DFT results

DFT-PBE run on ZrSi2O6 [C222, No. 21] finished: E_form = -2.95 eV atom⁻¹
SevenNet-l3i5 (machine-learned potential) run on PtNi3SiGe3 [Pm] finished: mean atomic volume = 14.1 Å3/atom